GGA-PBEsol gives KSr2O6I in #148 (-0.75% biaxial strain parallel to (11-20)) a lowest optical phonon at the zone centre (negative if imaginary) of 94.29 cm⁻¹, a mean electronic relative permittivity of 3.338 and a long-wavelength refractive index (mean over directions) of 1.827.
GGA-PBEsol predicts that V4Rh in #12 has a lowest optical phonon at the zone centre (negative if imaginary) of 146.8 cm⁻¹.
GGA-PBEsol gives InAl2N3 in #119 (+1.5% axial strain in the [110] direction) a lowest optical phonon at the zone centre (negative if imaginary) of 158.1 cm⁻¹, a mean lattice thermal conductivity at 300 K of 86.18 W/(m K), a lattice thermal conductivity across the c axis at 300 K of 105.1 W/(m K) and a mean lattice thermal conductivity at 300 K with a single isotope of each element of 86.71 W/(m K).
SevenNet-l3i5 (machine-learned potential) predicts that SrMgAl2 in R3m has a lowest optical phonon at the zone centre (negative if imaginary) of 102.8 cm⁻¹.
SevenNet-l3i5 (machine-learned potential) gives Ta5W in #164 a lowest optical phonon at the zone centre (negative if imaginary) of 80.15 cm⁻¹.
PET-OMat-S (machine-learned potential) predicts that Cu2HgSnS4 in I-42m (+2% uniaxial strain along [110], other dimensions held) has a lowest optical phonon at the zone centre (negative if imaginary) of 43.05 cm⁻¹.
r²SCAN gives KSeO2Cl in #11 a lowest optical phonon at the zone centre (negative if imaginary) of -27.41 cm⁻¹, a mean electronic relative permittivity of 3.645 and a long-wavelength refractive index (mean over directions) of 1.909.
HSE gives BaSe2S in P-421m a lowest optical phonon at the zone centre (negative if imaginary) of 61.09 cm⁻¹.
HSE gives BaCdSe2O6 in #148 (constrained to the BaSrSe2O6 lattice) a lowest optical phonon at the zone centre (negative if imaginary) of 25.69 cm⁻¹.
GGA-PBEsol predicts that SnSi3Ge6 in #8 (+3.38% shear, axes [010] and [100]) has a lowest optical phonon at the zone centre (negative if imaginary) of 62.10 cm⁻¹.
HSE gives Ga3Al2P2Sb3 in R3m (+0.5% biaxial strain in the (0001) plane) a lowest optical phonon at the zone centre (negative if imaginary) of 38.90 cm⁻¹.
PET-OMAD-S (machine-learned potential) predicts that LaScCu2 in Fm-3m has a lowest optical phonon at the zone centre (negative if imaginary) of 70.12 cm⁻¹.
GGA-PBEsol gives scheelite-type LuVO4 in I41/a (at 20 GPa) a lowest optical phonon at the zone centre (negative if imaginary) of 123.5 cm⁻¹.
MACE-MPA-0 (machine-learned potential) predicts that YSc2In2N5 in #8 has a lowest optical phonon at the zone centre (negative if imaginary) of 105.0 cm⁻¹.
r²SCAN gives Mg5CdPt4Au2 in #139 (5 GPa) a lowest optical phonon at the zone centre (negative if imaginary) of 66.39 cm⁻¹.
DFT-LDA predicts that Sr3As2 in P-3m1 has a lowest optical phonon at the zone centre (negative if imaginary) of 91.68 cm⁻¹.
SevenNet-l3i5 (machine-learned potential) gives Zn2Si2Bi3Sb in C2 a lowest optical phonon at the zone centre (negative if imaginary) of 34.69 cm⁻¹.
r²SCAN gives L12 ZrPt3 in #221 (-1.5% biaxial strain parallel to (001)) a lowest optical phonon at the zone centre (negative if imaginary) of 107.8 cm⁻¹.
GGA-PBEsol predicts that BaAl2O4 (barium aluminate) in #40 (+2% biaxial strain parallel to (001)) has a lowest optical phonon at the zone centre (negative if imaginary) of 29.00 cm⁻¹, a mean electronic relative permittivity of 3.081 and a long-wavelength refractive index (mean over directions) of 1.755. Experimentally, unstrained BaAl2O4 (P63) has a refractive index of 1.683 (at 589 nm).
GGA-PBEsol predicts that HfFe5 in F-43m (+1.2% uniaxial strain along [110]) has a lowest optical phonon at the zone centre (negative if imaginary) of 161.9 cm⁻¹.
SevenNet-0 (machine-learned potential) gives Nb2AuC in #166 a lowest optical phonon at the zone centre (negative if imaginary) of 76.43 cm⁻¹.
SevenNet-l3i5 (machine-learned potential) gives MoPd4 in #87 (+3% biaxial strain parallel to (001)) a lowest optical phonon at the zone centre (negative if imaginary) of 104.7 cm⁻¹.
GGA-PBEsol gives ZrAuZn4 in #191 (-0.8% biaxial strain parallel to (11-20)) a lowest optical phonon at the zone centre (negative if imaginary) of 69.16 cm⁻¹.
r2SCAN+D3(BJ) gives CoAsO4 in C2/m (+1.2% biaxial strain in the (100) plane) a lowest optical phonon at the zone centre (negative if imaginary) of 236.8 cm⁻¹.